Calculated properties

We ran PBE on GeSiN2O in Cm and found that its lattice constant a is 5.673 Å, its lattice constant b is 9.165 Å and its lattice constant c is 5.033 Å.

When Hf2In2O7 in #12 is calculated with PBEsol, the mean electronic relative permittivity is 3.964 and the long-wavelength refractive index (mean over directions) is 1.991.